First-principles data

We ran HSE06 on r2SCAN geometries on an O atom (neighbours Zn at 1.94 Å (which has 4 O), In at 2.04 Å (5 O), In at 2.20 Å (3 O); 3.68 Å from the defect) at an O vacancy holding one H (charge -1; as H on metal; the missing O was bonded to 2 In and 1 Ga; nearest metals Ga at 1.7 Å, In at 1.9 Å, Ga at 3.3 Å, Zn at 3.6 Å and In at 3.7 Å) in amorphous InGaZnO4 of low density (4.75 g/cm³) (remark: such values missed their lab check; a learned potential made the glass; it may ionize in a larger cell; metals trap two of the electrons, and in HSE06 such forms are almost never as stable as charge +1; the sign means little, as η is near 1) and found that its nuclear quadrupole coupling constant C_Q of ¹⁷O is -5.94 MHz and its η (EFG) is 0.95.
We ran transition-state theory on rev-vdW-DF2//r2SCAN+rVV10 on HfCl4 adsorbed on a full inhibitor layer of benzotriazole (bound by benzotriazole + OH* → C6H4N3* + H2O; 2.1 per nm²) on amorphous SiO2 with 4.1 OH per 100 Å² of surface (supercell area 1.45 nm², p_gas = 10 Pa) (remark: not checked against measurements; one patch of a glass that a learned potential made; the slab has a lower form; with estimated vibrations) and found that its log10 of the fractional coverage of physisorbed or chemisorbed intact molecules in equilibrium with the gas at 250 °C, not counting reactions is -4.4.
We ran r2SCAN+rVV10 on bis(ethylbenzene)molybdenum adsorbed on a full inhibitor layer of acetic acid (bound by AcOH → C2H3O* + O* + ½ H2; 3.9 per nm²) on bare Mo(110) (1.54 nm² cell) and found that its d_min(H_molecule–O_inhibitor) is 2.37 Å, its height of the precursor's Mo relative to the undisturbed layer's topmost non-H atom is 2.9 Å and its adsorbate net charge from Bader analysis is 0.38 e.
When the reaction Al(hfac)(CH3)* → Al(hfac)* + CH3* on Rh(211) (hfac: hexafluoroacetylacetonate) is calculated with RPBE//rev-vdW-DF2 (remark: this method puts whole depositions too far uphill), the energy of reaction with all species adsorbed separately is -0.54 eV.
When the reaction [C4H9S]* + Ru(dmbd)(CO)3 → [C4H9S]Ru(dmbd)(CO)2* + CO (Ru(dmbd)(CO)3 = tricarbonyl(2,3-dimethylbutadiene)ruthenium) at a full inhibitor layer of butanethiol (bound by BuSH → C4H9S* + ½ H2; 5.7 per nm²) on clean (0001) surface of ruthenium (supercell area 1.57 nm², p_gas = 10 Pa) is calculated with transition-state theory on r2SCAN+rVV10 (remark: not checked against measurements; from a constrained structure, not a true saddle; with estimated vibrations), the log10 of the frequency factor for reaction of the adsorbed molecule in s⁻¹ at 250 °C is 11.7 and the log10[k(250 °C)/s⁻¹] for the adsorbed precursor state reacting is -49.6.
When bis(cyclopentadienyl)ruthenium adsorbed on amorphous HfO2 with 6.7 OH per 100 Å² of surface (slab cell with a surface area of 1.19 nm²) is calculated with HSE06-D3(BJ)//r2SCAN+rVV10 (remark: not checked against measurements; one patch of a glass that a learned potential made), the non-dissociative adsorption energy (negative if bound) is -1.25 eV.
When the reaction Si-O + H2O → Si-OH + H-O of one molecule with one Si-O bond in amorphous SiOCN with 11% H (modelled as Si40O40N18C10H14) (at one 1.62 Å bond picked as typical, with the attacked Si bonded to 3 O and 1 N, and the leaving O to 2 Si at an angle of 120° to the bond) is calculated with r2SCAN+rVV10 (remark: this method missed its lab check on reaction energies; the glass is a bond-switching model; the attacked bond doesn't fully break), the net reaction energy E_rxn (reference: molecule in vacuum and empty glass matrix, negative values favorable) is 0.93 eV.
We ran transition-state theory on r2SCAN+rVV10 on one CH4 molecule in Si42C10O64 model of amorphous silicon oxycarbide containing 9 at.% carbon and no hydrogen (remark: not checked against measurements; the glass is a bond-switching model; may hold only below about 10^5 Pa; uncertain by an order of magnitude or more; a real film may be far more permeable) and found that its log10 of the permeation coefficient in mol/(m·s·Pa) (low-pressure limit, 25 °C, median of 5 cells) is -37.3.
We ran r2SCAN+rVV10 on the reaction OH* + Hacac → acac* + H2O (Hacac = acetylacetone (enol)) on amorphous Al2O3 with 7.2 OH per nm² (1.11 nm² cell) (remark: not checked against measurements; one patch of a glass that a learned potential made; the slab has a lower form) and found that its ΔE, separated reactants → separated products, annealed surface is -0.44 eV.
We ran PBEsol + transition-state theory with r2SCAN vibrations on a Sc monovacancy (V_Sc) in scandium monosilicide [Cmcm, no. 63] (remark: the same calculation in r2SCAN missed its lab check on diffusion in compounds) and found that its base-10 logarithm of the c-axis defect diffusivity in cm²/s at 300 °C is -21.1.
We ran r2SCAN+rVV10 on the reaction MoO2Cl2 → MoO2Cl* + Cl* at a full inhibitor layer of pyridine (bound by pyridine → C5H4N* + H*; 3.8 per nm²), less one molecule per cell, on bare C54-TiSi2(001) (1.57 nm² cell) (remark: not checked against measurements; other bonds change too; the slab has a lower form) and found that its E(adsorbed products) − E(separated reactants) is -4.78 eV.
When interstitial Ca in diamond cubic Si [Fd-3m] (in its lowest form at each charge) is calculated with DFT-HSE06 (remark: the spin is unsure; it may have changed its form; a charge isn't stable at this strain), the E_f(ε) − E_f(0) for charge state q = 0, biaxial strain ε = +2% in the (001) plane, most favorable orientation is -474 meV.